DFT results

- tungsten silicide (W5Si3) (I4/mcm, No. 140), W5Si3-type crystal, [110] tensile test, cell otherwise free to relax: r2SCAN relative change in volume ΔV/V0 under 1% tensile strain 0.5 %, relative change in volume ΔV/V0 under 2.5% tensile strain 1.1 %, relative change in volume ΔV/V0 under 5% tensile strain 2.3 %, relative change in volume ΔV/V0 under 7.5% tensile strain 3.4 %, relative change in volume ΔV/V0 under 10% tensile strain 4.5 %
- In (I4/mmm, No. 139), body-centered tetragonal, relaxed shear in the (011)[1-11] system: r2SCAN (remark: in r2SCAN the structure is unstable, or nearly so, even before it's strained) shear-induced dilatation at 7.9% shear strain 0.4 %, shear-induced dilatation at 8.8% shear strain 0.5 %, shear-induced dilatation at 10.5% shear strain 0.8 %
- ZrO2 (P21/c), baddeleyite structure, axes a < b < c, β = 99°, in tension along [100], other stresses relaxed: r2SCAN relative change in volume ΔV/V0 under 11.2% tensile strain 5.1 %, relative change in volume ΔV/V0 under 11.9% tensile strain 5.4 %, relative change in volume ΔV/V0 under 12.2% tensile strain 5.7 %
- Si (P63/mmc, No. 194), hexagonal-diamond structure, in tension along [2-1-10], other stresses relaxed: r2SCAN relative change in volume ΔV/V0 under 15% tensile strain 7.8 %, relative change in volume ΔV/V0 under 17.5% tensile strain 8.7 %, relative change in volume ΔV/V0 under 20% tensile strain 9.5 %, relative change in volume ΔV/V0 under 22.5% tensile strain 9.4 %, relative change in volume ΔV/V0 under 25% tensile strain 8.7 %, relative change in volume ΔV/V0 under 25.6% tensile strain 8.4 %
- IrAl3 (P63/mmc), Na3As-type structure, in tension along [2-1-10], other stresses relaxed: r2SCAN relative change in volume ΔV/V0 under 1% tensile strain 0.3 %, relative change in volume ΔV/V0 under 2.5% tensile strain 0.8 %
- magnesium oxide (MgO) (Fm-3m, No. 225), under uniaxial tension along [100], all other stress components relaxed: r2SCAN (remark: past the first instability in r2SCAN) relative change in volume ΔV/V0 under 10% tensile strain 5.9 %
- gallium antimonide (GaSb) (F-43m, No. 216), [110] compression with full transverse and shear relaxation: r2SCAN ΔV/V0 at a compressive strain of 12% -6.9 %, ΔV/V0 at a compressive strain of 14% -7.8 %, ΔV/V0 at a compressive strain of 14.6% -8.0 %, ΔV/V0 at a compressive strain of 16% -7.9 %
- BAs (F-43m, No. 216), under (001)[110] shear, all other stress components relaxed: r2SCAN shear-induced dilatation at 1.4% shear strain 0.0 %, shear-induced dilatation at 3.5% shear strain 0.1 %, shear-induced dilatation at 7% shear strain 0.3 %, shear-induced dilatation at 10.5% shear strain 0.6 %, shear-induced dilatation at 14% shear strain 1.2 %, shear-induced dilatation at 17.5% shear strain 1.9 %
- nickel silicide (NiSi2) (Fm-3m, No. 225), C1 fluorite lattice, fully relaxed shear along [100] on the (001) plane: r2SCAN shear-induced dilatation at 19.2% shear strain 1.4 %, shear-induced dilatation at 20.1% shear strain 1.5 %, shear-induced dilatation at 21% shear strain 1.6 %, shear-induced dilatation at 24.5% shear strain 2.0 %, shear-induced dilatation at 28% shear strain 2.3 %, shear-induced dilatation at 31.5% shear strain 2.5 %
- magnesium fluoride (MgF2) (P42/mnm, No. 136), rutile-type structure, uniaxial tension along [100], other stresses relaxed: r2SCAN relative change in volume ΔV/V0 under 30% tensile strain 10.5 %, relative change in volume ΔV/V0 under 32.5% tensile strain 11.8 %
- Ge (Fd-3m), ordered alloy with B on 1 of 16 Ge sites, neutral Ge15B cell of symmetry F-43m, in shear on (111) along [11-2], other stresses relaxed: r2SCAN shear-induced dilatation at 1.4% shear strain 0.0 %, shear-induced dilatation at 3.5% shear strain 0.0 %, shear-induced dilatation at 7% shear strain -0.1 %, shear-induced dilatation at 10.5% shear strain -0.1 %, shear-induced dilatation at 14% shear strain -0.2 %, shear-induced dilatation at 17.5% shear strain -0.2 %
- Au (Fm-3m, No. 225), under uniaxial tension along [111], all other stress components relaxed: r2SCAN (remark: past the first instability in r2SCAN) relative change in volume ΔV/V0 under 5% tensile strain 1.3 %
- Ru (P63/mmc, No. 194), ordered alloy with phosphorus at a site fraction x = 1/16 on the ruthenium sublattice, neutral Ru15P cell of symmetry Pm, in tension along [0001], other stresses relaxed: r2SCAN (remark: run without spin, though a magnetic state lies lower at the highest stress; the cell distorts with no load, and only one orientation of that was followed) relative change in volume ΔV/V0 under 1% tensile strain 0.5 %, relative change in volume ΔV/V0 under 2.5% tensile strain 1.3 %, relative change in volume ΔV/V0 under 5% tensile strain 2.8 %, relative change in volume ΔV/V0 under 7.5% tensile strain 4.5 %, relative change in volume ΔV/V0 under 8.8% tensile strain 5.3 %, relative change in volume ΔV/V0 under 10% tensile strain 6.1 %
- Ni-Al compound Ni3Al (Pm-3m, No. 221), L12, pulled along [100], free to relax laterally and in shear: PBEsol (remark: past the first instability in PBEsol) relative change in volume ΔV/V0 under 27.5% tensile strain 13.7 %, relative change in volume ΔV/V0 under 30% tensile strain 15.6 %, relative change in volume ΔV/V0 under 32.5% tensile strain 17.2 %, relative change in volume ΔV/V0 under 35% tensile strain 19.0 %, relative change in volume ΔV/V0 under 37.5% tensile strain 20.7 %, relative change in volume ΔV/V0 under 40% tensile strain 22.6 %
- Ni-Al compound NiAl (Pm-3m, No. 221), stretched along [100] with all other stress components relaxed to a constant 2 GPa hydrostatic tension, stress and strain in excess of their hydrostatic values: r2SCAN relative change in volume ΔV/V0 under 30% tensile strain 6.5 %, relative change in volume ΔV/V0 under 32.5% tensile strain 7.8 %, relative change in volume ΔV/V0 under 35% tensile strain 9.1 %, relative change in volume ΔV/V0 under 37.5% tensile strain 10.5 %
- NaCl (Fm-3m), in tension along [100], other stresses relaxed: r2SCAN relative change in volume ΔV/V0 under 9.4% tensile strain 6.8 %, relative change in volume ΔV/V0 under 10% tensile strain 7.2 %
- CoAl (Pm-3m), in shear on (112) along [-1-11], other stresses relaxed: r2SCAN shear-induced dilatation at 1.4% shear strain 0.0 %, shear-induced dilatation at 3.5% shear strain 0.1 %, shear-induced dilatation at 7% shear strain 0.3 %, shear-induced dilatation at 10.5% shear strain 0.6 %, shear-induced dilatation at 14% shear strain 1.0 %, shear-induced dilatation at 17.5% shear strain 1.3 %
- AuAl2 (Fm-3m), fluorite-type structure, in shear on (111) along [11-2], other stresses relaxed: r2SCAN shear-induced dilatation at 1.4% shear strain 0.0 %, shear-induced dilatation at 3.5% shear strain 0.0 %, shear-induced dilatation at 7% shear strain 0.0 %, shear-induced dilatation at 10.5% shear strain 0.1 %, shear-induced dilatation at 14% shear strain 0.2 %, shear-induced dilatation at 17.5% shear strain 0.4 %
- Ta-Al compound TaAl3 (I4/mmm, No. 139), D0₂₂, (001)[010] shear, other stress components relaxed: r2SCAN shear-induced dilatation at 21% shear strain 3.7 %
- zinc oxide (ZnO) (P63mc, No. 186), wurtzite phase, tensile loading in the [2-1-10] direction under 4 GPa constant confining pressure, remaining stresses relaxed, stress and strain measured from the hydrostatically compressed state: r2SCAN relative change in volume ΔV/V0 under 15% tensile strain -1.6 %, relative change in volume ΔV/V0 under 15.4% tensile strain -1.9 %, relative change in volume ΔV/V0 under 15.8% tensile strain -2.1 %, relative change in volume ΔV/V0 under 17.5% tensile strain -3.6 %
- titanium silicide (TiSi2) (Fddd, No. 70), C54-type, b < a < c setting, uniaxial deformation normal to the (010) plane, zero transverse strain: r2SCAN (remark: past the first instability in r2SCAN) relative change in volume ΔV/V0 under 18% tensile strain 18.0 %, relative change in volume ΔV/V0 under 19.4% tensile strain 19.4 %, relative change in volume ΔV/V0 under 21% tensile strain 21.0 %, relative change in volume ΔV/V0 under 24% tensile strain 24.0 %
- Ru-Al compound RuAl (Pm-3m, No. 221), under uniaxial tension along [210], all other stress components relaxed: r2SCAN (remark: past the first instability in r2SCAN) relative change in volume ΔV/V0 under 22.5% tensile strain 7.8 %
- Y2O3 (Ia-3), bixbyite-type structure, in tension along [100], other stresses relaxed: r2SCAN (remark: past the first instability in r2SCAN) relative change in volume ΔV/V0 under 20% tensile strain 9.0 %, relative change in volume ΔV/V0 under 20.6% tensile strain 9.2 %, relative change in volume ΔV/V0 under 21.2% tensile strain 9.5 %, relative change in volume ΔV/V0 under 22.5% tensile strain 9.5 %, relative change in volume ΔV/V0 under 23.1% tensile strain 9.5 %, relative change in volume ΔV/V0 under 23.8% tensile strain 9.5 %
- tantalum nitride (TaN) (P-62m, No. 189), ε phase, shear on (01-10) toward [2-1-10] with the other five stress components relaxed: r2SCAN shear-induced dilatation at 21% shear strain 0.8 %, shear-induced dilatation at 24.5% shear strain 1.1 %, shear-induced dilatation at 25.6% shear strain 1.2 %, shear-induced dilatation at 28% shear strain 1.2 %
- Ni (Fm-3m, No. 225), under (110)[001] shear, all other stress components relaxed: PBEsol shear-induced dilatation at 1.4% shear strain 0.0 %, shear-induced dilatation at 3.5% shear strain 0.1 %, shear-induced dilatation at 7% shear strain 0.5 %, shear-induced dilatation at 10.5% shear strain 1.0 %, shear-induced dilatation at 14% shear strain 1.7 %
- Cu (Fm-3m, No. 225), ordered alloy with silver at a site fraction x = 1/16 on the copper sublattice, neutral Cu15Ag cell of space group Im-3m, uniaxial tension along [110], other stress components relaxed: r2SCAN relative change in volume ΔV/V0 under 1% tensile strain 0.3 %, relative change in volume ΔV/V0 under 2.5% tensile strain 0.7 %, relative change in volume ΔV/V0 under 5% tensile strain 1.2 %, relative change in volume ΔV/V0 under 6.2% tensile strain 1.3 %, relative change in volume ΔV/V0 under 7.5% tensile strain 1.4 %, relative change in volume ΔV/V0 under 8.1% tensile strain 1.5 %
- cadmium telluride (CdTe) (F-43m, No. 216), under equibiaxial tensile strain in the (110) plane, relaxed along the normal: r2SCAN (remark: past the first instability in r2SCAN) ΔV/V0 at 12% biaxial strain 17.0 %, ΔV/V0 at 14% biaxial strain 20.8 %, ΔV/V0 at 16% biaxial strain 25.1 %, ΔV/V0 at 18% biaxial strain 29.7 %
- W (Im-3m, No. 229), ordered alloy with gold at a site fraction x = 1/16 on the tungsten sublattice, W15Au (Pm-3m), neutral cell, [100] uniaxial tension with lateral and shear stresses relaxed: r2SCAN relative change in volume ΔV/V0 under 1% tensile strain 0.4 %, relative change in volume ΔV/V0 under 2.5% tensile strain 0.9 %, relative change in volume ΔV/V0 under 5% tensile strain 1.8 %, relative change in volume ΔV/V0 under 7.5% tensile strain 2.6 %, relative change in volume ΔV/V0 under 10% tensile strain 3.1 %, relative change in volume ΔV/V0 under 12.5% tensile strain 3.4 %
- lithium fluoride (LiF) (Fm-3m, No. 225), under uniaxial tension along [110], all other stress components relaxed: r2SCAN (remark: past the first instability in r2SCAN) relative change in volume ΔV/V0 under 30% tensile strain 22.7 %, relative change in volume ΔV/V0 under 32.5% tensile strain 25.0 %, relative change in volume ΔV/V0 under 35% tensile strain 27.4 %